AlGa3N3As (space group Cm), substitutional In on the Al site (site 1 of 2), 1 in 4; HISS; N(E) within ~0.4 eV of E_F 0.010 states/eV per atom
VO2(R), substitutional Fe on the vanadium site, 1 in 8; PBEsol (remark: doubtful); substitution energy E_sub 2.9 eV
Zn2HgSe3 (space group Cc), (010)-oriented surface, 12.3 Å film; LDA; electron affinity (EA) 4.5 eV
MgCdZnSe3 (space group P3m1), (11-20) surface, 6.2 Å film; HISS; electron affinity (EA) 3.4 eV
Bi2STeCl2 (space group P3m1), substitutional I on the Cl site (site 1 of 2), 1 in 8; B3LYP; computed maximum gap around the Fermi energy 1.774 eV; computed energy of the lowest unoccupied state relative to the highest occupied state 1.774 eV
GaAlPSb (space group Pm), Se substituting for P (site 1 of 2), 1 in 8; r²SCAN+D3(BJ); computed maximum gap around the Fermi energy 0.665 eV; computed energy of the lowest unoccupied state relative to the highest occupied state 0.000 eV
Bi3AgO4Br2 (space group Amm2), substitutional Pb on the Bi site (site 2 of 3), 1 in 9; TASK; net spin magnetization integrated over the cell 0.998 μ_B; max. atomic spin moment m_s 0.428 μ_B
ordered Cd0.2Zn0.8O (space group I-4m2), substitutional Hg on the Zn site (site 1 of 2), 1 in 20; LDA (remark: doubtful: it includes the strain energy of another functional's geometry); substitution energy E_sub 2.8 eV